Simulation summary

| crystal | case | functional | remark | result |
|---|---|---|---|---|
| amorphous InGaZnO4 | In atom (bonded to 6 O; to 5 O without the defect; 3.49 Å from the defect) at an O vacancy with one H 2.7 Å away (charge -1; as H on metal; the missing O was bonded to 1 In and 2 Zn; the metals nearest to the vacant site are Zn at 1.2 Å, Zn at 1.8 Å, In at 2.3 Å, Ga at 2.9 Å and Ga at 2.9 Å) | r2SCAN meta-GGA | such values missed their lab check, which had only other elements; a learned potential made the glass; metals trap two of the electrons, and in HSE06 such forms are almost never as stable as charge +1 | ¹¹⁵In nuclear quadrupole coupling constant (C_Q) -320 MHz; η (EFG) 0.40 |
| 4H-SiC | complex formed by F replacing C and a F interstitial, quasi-cubic C site, spin moment 1 μB in charge state +1 and 0 μB in charge state 0 | r2SCAN meta-GGA | - | mass-weighted structural difference ΔQ = (Σ mi ΔR_i²)^½ between charge states +1 and 0 0.40 amu^½ Å; maximum atomic displacement between charge states +1 and 0 0.03 Å |